At the r2SCAN, with a core hole level, N8Sc7Zn (Fm-3m, No. 225) (element: Sc) shows a mean Sc 2p3/2 core-level binding energy from core-hole calculations of 397.84 eV and a site-to-site spread in Sc 2p3/2 binding energy (max − min) of 0.43 eV.